With HSE06, we obtain for defect complex of an oxygen vacancy and an added hydrogen atom near the a-ZrO2/a-Al2O3 heterointerface (depth in a-Al2O3 = 5.2 Å, relative to interface 1) (remark: one site in one model; includes a wider rearrangement of the stack; its depth differs with its charge; not checked against measurements) an energy to release H to an interstitial site 4.7 Å into amorphous Al2O3, Fermi level at the CBM of amorphous ZrO2 of 0.35 eV.